Simulation summary

Within r²SCAN+rVV10, the reaction [C4H9O3P]H* + RuCp2 → [C4H9O3P]Ru(C5H5)* + CpH (RuCp2 = bis(cyclopentadienyl)ruthenium) at a full inhibitor layer of butylphosphonic acid (bound by BuPO3H2 + OH* → PC4H10O3* + H2O; 0.7 per nm²) on methylated a-SiO2 representing SiOCH, with surface densities of 2.8 nm⁻² for Si-CH3 and 1.4 nm⁻² for OH (1.45 nm² periodic slab model) (remark: one patch of a glass that a learned potential made; the slab may have a lower form) is found to have a Bader atomic charge of the H atom taking part in the reaction, at the transition state of 0.47 e, a Bader atomic charge of the Ru atom taking part in the reaction, at the transition state of 0.82 e and a Bader atomic charge of the C atom taking part in the reaction, at the transition state of -0.18 e.
The reaction C3H9OSi* + H* → C3H10OSi at a full inhibitor layer of (dimethylamino)trimethylsilane (bound by SiMe3(NMe2) + H* → SiC3H9* + C2H7N; 2.8 per nm²) on Cu2O(100) with 5.6 bridging OH per nm² (a model of copper's native oxide) (1.43 nm² cell) was studied in r²SCAN+rVV10 (remark: an unconfirmed saddle), where its Bader atomic charge of the H atom taking part in the reaction, at the transition state equals 0.62 e.
The reaction O-H* + HfCp(NMe2)3 → O-Hf(C5H5)(NMe2)2* + HNMe2 (HfCp(NMe2)3 = (cyclopentadienyl)tris(dimethylamido)hafnium) at a full inhibitor layer of HCOOH (bound by HCOOH + OH* → CHO2* + H2O; 6.7 per nm²), less one molecule per cell, on a-HfO2 with an OH site density of 6.7 sites/nm² (1.19 nm² periodic slab model) was studied in r²SCAN+rVV10 (remark: a surface atom is drawn up, over an unknown barrier; one patch of a glass that a learned potential made; other bonds change too), where its Bader atomic charge of the H atom taking part in the reaction, at the transition state equals 0.56 e, its Bader atomic charge of the Hf atom taking part in the reaction, at the transition state equals 2.48 e and its Bader atomic charge of the N atom taking part in the reaction, at the transition state equals -1.24 e.
Within r²SCAN+rVV10, the etch step *Cu + *H → CuH(g) (the Cu is an adatom, and takes H from the terrace) on Cu(111) + 1.1 H nm⁻² (terrace) (in-plane supercell area: 0.88 nm2) is found to have a qTS(H) of the reacting atom (Bader) of -0.29 e.
The reaction [C4H8O]H* + MoO2Cl2 → [C4H8O]MoO2Cl* + HCl at a full inhibitor layer of butanal (bound by butanal + H* → C4H9O*; 3.0 per nm²) on hydroxylated monoclinic ZrO2(-111) with 4.5 bridging OH nm⁻² (1.33 nm² periodic slab model) was studied in r²SCAN+rVV10, where its Bader atomic charge of the H atom taking part in the reaction, at the transition state equals 0.54 e, its Bader atomic charge of the O atom taking part in the reaction, at the transition state equals -1.18 e, its Bader atomic charge of the Mo atom taking part in the reaction, at the transition state equals 2.64 e and its Bader atomic charge of the Cl atom taking part in the reaction, at the transition state equals -0.62 e.
The reaction [C2H3O2]H* + HfCl4 → [C2H3O2]HfCl3* + HCl at a full inhibitor layer of acetic acid (bound by AcOH + OH* → C2H3O2* + H2O; 3.9 per nm²) on a-Ta2O5 with an OH site density of 4.7 sites/nm² (1.27 nm² periodic slab model) was studied in r²SCAN+rVV10 (remark: an unconfirmed saddle; one patch of a glass that a learned potential made; the slab has a lower form), where its Bader atomic charge of the H atom taking part in the reaction, at the transition state equals 0.51 e, its Bader atomic charge of the O atom taking part in the reaction, at the transition state equals -1.26 e, its Bader atomic charge of the Hf atom taking part in the reaction, at the transition state equals 2.56 e and its Bader atomic charge of the Cl atom taking part in the reaction, at the transition state equals -0.53 e.
Within r²SCAN+rVV10, the reaction N-H* + HfCp(NMe2)3 → N-Hf(C5H5)(NMe2)2* + HNMe2 (HfCp(NMe2)3 = (cyclopentadienyl)tris(dimethylamido)hafnium) at a full inhibitor layer of hexafluoroacetylacetone (enol) (bound by Hhfac + NH2* → C5HO2F6* + NH3; 1.7 per nm²), less one molecule per cell, on NH2/NH-terminated amorphous Si3N4 (4.3 NH2/nm², 4.3 NH/nm²) (1.16 nm² periodic slab model) (remark: one patch of a glass that a learned potential made; the slab has a lower form) is found to have a Bader atomic charge of the H atom taking part in the reaction, at the transition state of 0.47 e and a Bader atomic charge of the Hf atom taking part in the reaction, at the transition state of 2.38 e.
The reaction OH* + Hacac → acac* + H2O (Hacac = acetylacetone (enol)) on amorphous WO3 with 4.1 OH per nm² (a model of tungsten's native oxide) (1.46 nm² cell) was studied in r²SCAN+rVV10 (remark: one patch of a glass that a learned potential made), where its Bader atomic charge of the H atom taking part in the reaction, at the transition state equals 0.67 e.
Within r²SCAN+rVV10, the reaction CH3* + H* → CH4(g) (recombinative desorption) at two neighbouring top atoms (Ga-CH3 and Ga-H) on H-terminated GaN(0001) apart from the reaction site (0.75 ML H coverage, 1.05 nm² surface cell) is found to have a Bader atomic charge Q(H) of the reacting atom in the transition-state structure of 0.09 e and a Bader atomic charge Q(C) of the reacting atom in the transition-state structure of -0.42 e.
Within r²SCAN+rVV10, the reaction O-H* + TiCl4 → O-TiCl3* + HCl at a full inhibitor layer of butanethiol (bound by BuSH + OH* → C4H9S* + H2O; 2.7 per nm²) on a-TiO2 with an OH site density of 4.1 sites/nm² (1.46 nm² periodic slab model) (remark: an unconfirmed saddle; one patch of a glass that a learned potential made) is found to have a Bader atomic charge of the H atom taking part in the reaction, at the transition state of 0.46 e, a Bader atomic charge of the Ti atom taking part in the reaction, at the transition state of 2.08 e and a Bader atomic charge of the Cl atom taking part in the reaction, at the transition state of -0.49 e.
Within r²SCAN+rVV10, the reaction O-H* + Ta(NMe2)5 → O-Ta(NMe2)4* + HNMe2 (first ligand exchange) on α-phase Al2O3(0001) surface after hydroxylation, with an areal density of bridging OH of 15.3 nm⁻² (1.37 nm² simulation cell) is found to have a Bader atomic charge Q(H) of the reacting atom in the transition-state structure of 0.56 e, a Bader atomic charge Q(Ta) of the reacting atom in the transition-state structure of 2.73 e and a Bader atomic charge Q(N) of the reacting atom in the transition-state structure of -1.20 e.